DFT results

Compound, Space group, Functional, Result
Mn3SiS2F6, C2, r2SCAN+U shifted to the HSE06 gap, long-wavelength refractive index 1.84; optical permittivity ε_opt 3.40; n at 589 nm 1.89; birefringence in the long-wavelength limit 0.090; Δn(589 nm) 0.107; V_d 25
monoclinic LiSrIBr₂, P2₁/m, r2SCAN+rVV10 shifted to the HSE06 gap, long-wavelength refractive index 1.75; optical permittivity ε_opt 3.08; n at 589 nm 1.79; birefringence in the long-wavelength limit 0.028; Δn(589 nm) 0.031; V_d 30
monoclinic Gd(OH)S, P2₁/m, r2SCAN shifted to the HSE06 gap, long-wavelength refractive index 2.13; optical permittivity ε_opt 4.56; n at 589 nm 2.21; birefringence in the long-wavelength limit 0.185; Δn(589 nm) 0.220; V_d 21
orthorhombic LuYCr₂O₈, F222, r2SCAN+U shifted to the HSE06 gap, long-wavelength refractive index 2.19; optical permittivity ε_opt 4.78; n at 589 nm 2.59; birefringence in the long-wavelength limit 0.162; Δn(589 nm) 0.088; lowest photon energy with direct absorption coefficient α_dir ≥ 1 μm⁻¹ 2.31 eV
orthorhombic BaSrCa₂S₄, Imma, r2SCAN+rVV10 shifted to the HSE06 gap, long-wavelength refractive index 2.13; optical permittivity ε_opt 4.52; n at 589 nm 2.21; birefringence in the long-wavelength limit 0.005; Δn(589 nm) 0.007; V_d 17
monoclinic Cs₂PuBr₄Cl₂, C2/m, r2SCAN+rVV10 shifted to the HSE06 gap, long-wavelength refractive index 1.85; optical permittivity ε_opt 3.44; n at 589 nm 1.94; birefringence in the long-wavelength limit 0.077; Δn(589 nm) 0.122; lowest photon energy with direct absorption coefficient α_dir ≥ 1 μm⁻¹ 2.33 eV
tetragonal Fr₃Co₂F₇, I4/mmm, r2SCAN+U shifted to the HSE06 gap, long-wavelength refractive index 1.63; optical permittivity ε_opt 2.66; n at 589 nm 1.64; birefringence in the long-wavelength limit 0.003; Δn(589 nm) 0.003; V_d 70
triclinic K₃Sr₂WO₆, P1̄, r2SCAN+U shifted to the HSE06 gap, long-wavelength refractive index 1.92; optical permittivity ε_opt 3.70; n at 589 nm 1.89; birefringence in the long-wavelength limit 0.061; Δn(589 nm) 0.099; lowest photon energy with direct absorption coefficient α_dir ≥ 1 μm⁻¹ 1.76 eV
monoclinic Na₃Th₂NpN₆, C2/m, r2SCAN shifted to the HSE06 gap + spin-orbit coupling, long-wavelength refractive index 2.51; optical permittivity ε_opt 6.29; n at 589 nm 2.88; birefringence in the long-wavelength limit 0.467; Δn(589 nm) 0.654; lowest photon energy with direct absorption coefficient α_dir ≥ 1 μm⁻¹ 2.07 eV
monoclinic ZnC₂H₆, P2₁/c, r2SCAN+rVV10 shifted to the HSE06 gap, long-wavelength refractive index 1.71; optical permittivity ε_opt 2.92; n at 589 nm 1.74; birefringence in the long-wavelength limit 0.087; Δn(589 nm) 0.098; V_d 33
monoclinic CsTl₃In₂Cl₆, C2/m, r2SCAN+rVV10 shifted to the HSE06 gap, long-wavelength refractive index 2.18; optical permittivity ε_opt 4.77; n at 589 nm 2.30; birefringence in the long-wavelength limit 0.040; Δn(589 nm) 0.048; V_d 12
Ag2ZnF5, Cc, r2SCAN shifted to the HSE06 gap, long-wavelength refractive index 2.90; optical permittivity ε_opt 8.40; n at 589 nm 1.57; birefringence in the long-wavelength limit 1.490; Δn(589 nm) 0.593; lowest photon energy with direct absorption coefficient α_dir ≥ 1 μm⁻¹ 0.82 eV
tetragonal BaFe₂Se₄, I4/m, r2SCAN shifted to the HSE06 gap, long-wavelength refractive index 2.80; optical permittivity ε_opt 7.86; n at 589 nm 3.50; birefringence in the long-wavelength limit 0.254; Δn(589 nm) 0.411; lowest photon energy with direct absorption coefficient α_dir ≥ 1 μm⁻¹ 2.26 eV
monoclinic Cs₂Cd₂SeS₂, C2/m, r2SCAN+rVV10 shifted to the HSE06 gap, long-wavelength refractive index 2.16; optical permittivity ε_opt 4.65; n at 589 nm 2.31; birefringence in the long-wavelength limit 0.146; Δn(589 nm) 0.206; lowest photon energy with direct absorption coefficient α_dir ≥ 1 μm⁻¹ 2.29 eV
monoclinic Cs₃Tl₂PuO₆, C2/m, r2SCAN shifted to the HSE06 gap, long-wavelength refractive index 2.11; optical permittivity ε_opt 4.47; n at 589 nm 2.22; birefringence in the long-wavelength limit 0.100; Δn(589 nm) 0.128; V_d 12
orthorhombic Li₃AtCl₂, Imm2, r2SCAN shifted to the HSE06 gap, long-wavelength refractive index 1.76; optical permittivity ε_opt 3.08; n at 589 nm 1.79; birefringence in the long-wavelength limit 0.015; Δn(589 nm) 0.019; V_d 29